Simulation summary

## 4H-SiC (P63mc) with Ge on 2.08% of the C sites (1.0×10²¹ cm⁻³), periodic array of neutral dopants, site beside 4 Si (quasi-cubic), at the undoped r2SCAN lattice, site symmetry 3m, no spin-orbit coupling
TASK on r2SCAN geometries results
remark: not checked against measurements; another form is close in energy, and other methods may prefer it
mean energy of the Ge p level in the valence band (above the valence band edge): -0.30 eV
bottom of the Ge p level in the valence band (above the valence band edge): -0.45 eV
top of the Ge p level in the valence band (above the valence band edge): -0.14 eV
filling of the Ge p level in the valence band: 100 %
share on Ge of the Ge p level in the valence band: 27 %